Simulation summary

| Crystal | Case | Method | Remark | 2D density of Sc(film)···Ta(electrode) close contacts [per nm²] | Length of the shortest contact between scandium in the film and tantalum in the electrode [angstrom] | Average Sc(film)–Ta(electrode) contact distance [angstrom] | 2D density of Al(film)···Ta(electrode) close contacts [per nm²] | Length of the shortest contact between aluminum in the film and tantalum in the electrode [angstrom] | Average Al(film)–Ta(electrode) contact distance [angstrom] |
|---|---|---|---|---|---|---|---|---|---|
| (0001)-oriented wurtzite Al0.67Sc0.33N between shorted (111)-oriented platinum electrodes | 8 cation planes thick, ordered alloy with zigzag chains of the rarer cation, fcc Pt strained to fit the film, abrupt single-domain model, with Ta in place of the metal of the electrode's first plane at its top interface, polarized toward the top interface, at the interface that the polarization points toward | r2SCAN+rVV10 | not checked against measurements; an electrode reconstructed | 25.3 | 2.88 | 3.73 | 21.7 | 3.06 | 3.10 |